Computed values

## In-Zn-O in the amorphous phase (In:Zn at. ratio 1:5), Zn atom (with a share of the trapped electrons; neighbours O at 1.98 and 1.99 Å; nearest metal Zn at 2.36 Å; 1.65 Å from the defect) at an O vacancy (charge 0; the missing O was bonded to 1 In and 3 Zn; nearest metals Zn at 1.6 Å, Zn at 2.1 Å, Zn at 2.3 Å, In at 2.6 Å and Zn at 3.3 Å)
LAK ΔSCF on r2SCAN geometries results
remark: not checked against measurements; a learned potential made the glass
ΔBE(Zn 2p) relative to the Zn mean in the defect-free film: 0.54 eV

## orthorhombic Ge1 Ni1 in Pnma, structure type MnP, lattice parameters b < a < c, [001] tensile test under uniaxial stress conditions
r2SCAN results
volume change at 1% tensile strain: 0.4 %
volume change at 2.5% tensile strain: 1.0 %
volume change at 5% tensile strain: 1.9 %
volume change at 6.2% tensile strain: 2.3 %
volume change at 6.9% tensile strain: 2.6 %
volume change at 7.5% tensile strain: 2.8 %

## GaF₃(011̄2) at its fivefold site, ligand transfer F* + SiCl3(CH3) → Cl* + SiFCl2(CH3), which hands Cl to a top Ga atom (originally bonded to 5 F), in-plane supercell area: 2.01 nm2
r2SCAN+rVV10 results
remark: not checked against measurements; the ligand ends on another atom
E(separated products) − E(most strongly bound state found): 0.89 eV

## wurtzite GaN in P6₃mc, B–F defect pair (B_Ga–F_N), charge +1, spin 1/2, about C1 symmetry, nucleus: Ga with 3 N at 1.95 to 1.96 Å, with the most spin
PBEsol on HSE06 geometries results
remark: this charge is never the stable one
⁶⁹Ga quadrupole coupling constant: 36.2 MHz
Voronoi atomic spin population ρ: 0.302 electrons

## bare Cu₂O (111) substrate, C atom (bonded to 2 C and N) of intact adsorbed aniline, adsorbed at a surface density of 0.81 × 10¹⁴ per cm²
PBEsol ΔSCF on r2SCAN+rVV10 geometries results
remark: its lab check passed, but had no case like this; another termination may be more stable; the surface is metastable, as it has a lower form; includes a rearrangement of the slab; less sure, as electrons probably drifted into a level that the hole pulls down
binding energy Eb of the carbon 1s level with respect to the vacuum level of the surface without adsorbates (calibrated to one measured line): 291.16 eV

## wurtzite AlN with Be on 16.7% of the cation sites and Ge on 16.7% of the cation sites, stress-free, one quasi-random Al32Be8Ge8N48 cell, lowest unconstrained path found for polarization reversal in 48 formula units
HSE06 on r2SCAN+rVV10 geometries results
remark: not checked against measurements
ferroelectric switching energy barrier: 86.6 meV per formula unit

## hydroxylated anatase TiO₂(001) surface (4.7 terminal OH/nm²), N atom (bonded to 3 C, and to Ti of the surface) of intact adsorbed NEt3, adsorbed at a surface density of 0.78 × 10¹⁴ per cm²
r2SCAN ΔSCF on r2SCAN+rVV10 geometries results
remark: the real surface's full reconstruction is left out; at best metastable, as a reacted form is lower
binding energy Eb of the nitrogen 1s level with respect to the vacuum level of the surface without adsorbates (calibrated to one measured line): 404.58 eV

## loss of one Cl atom from adsorbed SiCl₂CH₃ to the Co/Si-terminated CoSi₂(110) surface, leaving SiClCH₃* and Cl*
RPBE//rev-vdW-DF2 results
energy barrier for the surface reaction from the adsorbed initial state: 0.23 eV

## fluorine-terminated (101) surface of α-cristobalite SiO₂ with 4.9 F atoms/nm², C atom (bonded to 3 H and N; one of 8 alike) of intact adsorbed Zr(NMe2)4, adsorbed at a surface density of 0.61 × 10¹⁴ per cm²
r2SCAN on r2SCAN+rVV10 geometries results
remark: at best metastable, as a reacted form is lower
C Bader charge (ground state): 0.44 e
atoms-in-molecules (AIM) charge on C with the core vacancy present and its charge counted: -0.74 e
increase in the adsorbate's Bader electron population with the core hole (an overestimate of the charge transfer): 0.06
spread of the C 1s initial-state shifts across like atoms (highest minus lowest): 0.87 eV

## m-HfO₂, S–Ta defect pair (S_O–Ta_Hf), charge -1, spin 1, on the O site with 3 Hf at a mean 2.08 Å, about C1 symmetry, nucleus: Ta with 6 O at 2.14 to 2.24 Å and 1 S at 2.33 Å, part of the defect and with the most spin
HSE06 results
remark: transition-metal guests' couplings missed their lab check; the orbital term is left out, and may be large; the isotropic part lacks core polarization; in a test radical the isotropic part was over 25% off the all-electron value
¹⁸¹Ta anisotropic hyperfine parameter b (A∥ = a + 2b): 20.7 MHz

## ZrO₂(1̄11) (monoclinic, hydroxylated, bridging OH at 4.5 nm⁻²), C atom (bonded to 3 H and N; C-N 1.47 Å; one of 3 alike) of intact adsorbed Zr(NEtMe)4, adsorbed at a surface density of 0.75 × 10¹⁴ per cm²
r2SCAN ΔSCF on r2SCAN+rVV10 geometries results
remark: not checked against measurements; a bond of the surface opens
C 1s CLS relative to gas-phase Zr(NEtMe)4 reference (C bonded to 3 H and N, mean over 4 atoms): -1.13 eV
initial-state part of the C 1s shift (relative to C bonded to 3 H and N in gaseous Zr(NEtMe)4, a mean over 4 such atoms): 0.11 eV
final-state (screening) part of the C 1s shift (relative to C bonded to 3 H and N in gaseous Zr(NEtMe)4, a mean over 4 such atoms): -1.24 eV

## BiSbTe$_{3}$ in P2/m, Al substituting for Bi, ordered alloy, chemical potentials referenced to the elemental phases
HSE06 results
remark: an unsure finite-size correction; not checked against measurements
ΔHf (EF = E_VBM + Eg/2): -0.42 eV
stable charge state q at midgap EF: 0.00 e
formation energy at the VBM for charge state 0: -0.42 eV

## Ni2Si in Pnma, free-standing 0.92 nm thick (010) film, 5 atomic layers
RPBE on rescaled r2SCAN geometries results
remark: not checked against measurements
formation energy per atom relative to the parent bulk crystal at 0 K: 0.263 eV/atom
effective surface energy γ_eff at 0 K (excess energy per nominal area): 1.76 J m-2

## clean Cu(110), band of the antisymmetric C-H stretch of CH3 bonded to N (4 modes per cell) at the reacting site after the step SiMe3(NMe2) → SiMe3* + NMe2*, slab model with a cell area of 1.1 nm²
rev-vdW-DF2 results
remark: such values missed their lab check in r2SCAN+rVV10; the product may have lower forms
intensity-weighted band center in the harmonic approximation: 2934 cm⁻¹

## reaction MoO2(acac)2* → MoO2(acac)* + acac* on Mo(321) precovered with 5.4 CO per nm², 1.67 nm² cell, acac: acetylacetonate
rev-vdW-DF2 results
remark: this method missed its lab check on clean surfaces' barriers; the surface itself rearranges; the layer rearranges into a higher form than its reference, and a lower one may exist; DFT didn't follow the whole path
energy barrier for the surface reaction from the adsorbed initial state: 0.75 eV
apparent activation barrier, referenced to the gas-phase reactant: -4.20 eV

## Zn at the fcc Ir Σ9 (114)[11̄0] symmetric tilt GB, solute concentration at the boundary of 1 atom/1.25 nm²
r2SCAN results
remark: not checked against measurements; the parted cell's thin grains changed as it relaxed
solute segregation energy at the as-cleaved fracture surface, no redistribution to more stable sites, relative to a substitutional site in bulk Ir (negative means attraction to the surface): -1.06 eV

## gas-phase dissociative electron attachment e⁻ + BMe2(OCH2CF3) → BMe2 + OCH2CF3⁻
CCSD(T)//ωB97X-D3(BJ) results
remark: not checked against measurements
0 K thermochemical threshold energy: 3.46 eV

## tetragonal SrTiO₃, Au replacing Ti (Au_Ti), charge -2, spin 1/2, about C1 symmetry, nucleus: O with 1 Ti at 1.75 Å, 1 Au at 2.31 Å and 3 Sr at 2.45 to 3.08 Å, 2.31 Å from the atom with the most spin
DD-PBE0 on HSE06 geometries results
remark: this charge is never the stable one; some of the distortion may be the host's own
¹⁷O isotropic hyperfine coupling constant: 6.83 MHz
¹⁷O anisotropic HFCC A_aniso (A∥ = A_iso + 2A_aniso): -0.34 MHz
nuclear quadrupole coupling constant of ¹⁷O: -1.56 MHz
Voronoi atomic spin population ρ: -0.004 electrons

## Ruddlesden-Popper form of Sr₅Zr₄O₁₃, fully relaxed, space group Cmc2_1, axes of the ideal Ruddlesden-Popper cell with a ≤ b
PBEsol results
remark: not checked against measurements
mean bridging-anion bond angle between neighbouring octahedra: 155.7 °
max(abs(α − 90°), abs(β − 90°), abs(γ − 90°)): 0.3 °

## amorphous form of Ga₂O₃, O atom (bonded to 3 Ga; 3.12 Å from the defect) at interstitial H (charge -1; as H on metal; nearest metals Ga at 1.5 Å, Ga at 2.5 Å, Ga at 2.8 Å, Ga at 3.0 Å and Ga at 3.2 Å)
r2SCAN results
remark: such values missed their lab check; a learned potential made the glass; usually not the lowest form at this charge; includes a lasting rearrangement of the glass
¹⁷O quadrupolar coupling constant C_Q: 4.81 MHz
quadrupolar asymmetry: 0.52

## hexagonal N1 Ta1 in P6̄2m, W interstitial (Wᵢ)
optB86b-vdW on r2SCAN geometries results
remark: not checked against measurements; may not be converged with the cell's size
heat of solution of W from bulk tungsten: 9.97 eV

## layered hexagonal phase of AlN containing lithium at 8.33% and tantalum at 8.33% of the cation sites, constrained to stay flat, fully relaxed, single Al₄₀Li₄Ta₄N₄₈ SQS
LDA results
remark: not checked against measurements
a-axis lattice constant: 3.309 Å
unit-cell dimension along the c axis: 4.174 Å

## amorphous In-Zn oxide (In:Zn = 1:1), O atom (neighbours Zn at 2.05 Å (which has 4 O), In at 2.11 Å (4 O), Zn at 2.14 Å (5 O), Zn at 2.14 Å (5 O); 2.36 Å from the defect) at an O vacancy with one H 4.6 Å away (charge -1; as H on metal; the missing O was bonded to 3 In and 1 Zn; the metals nearest to the vacant site are In at 1.7 Å, In at 2.3 Å, In at 2.5 Å, In at 2.5 Å and Zn at 3.5 Å)
HSE06 on r2SCAN geometries results
remark: such values missed their lab check; a learned potential made the glass; it may ionize in a larger cell; metals trap two of the electrons, and in HSE06 such forms are almost never as stable as charge +1
¹⁷O quadrupolar coupling constant C_Q: -3.43 MHz
quadrupolar asymmetry: 0.66

## polar orthorhombic Hf₀.₂₅Zr₀.₇₅O₂ (space group 29) with cation-site Mg at 6.25% and compensating O vacancies on 3.12% of the O sublattice, zero external stress, one Zr₂₃Hf₇Mg₂O₆₂ SQS supercell, one domain, index 1 for the long axis and 3 for the polar axis, pointing along P relative to fluorite
PBEsol results
remark: not checked against measurements
elastic modulus C11: 334 GPa
elastic modulus C22: 364 GPa
elastic modulus C33: 372 GPa
elastic modulus C23: 127 GPa
elastic modulus C13: 106 GPa
elastic modulus C12: 136 GPa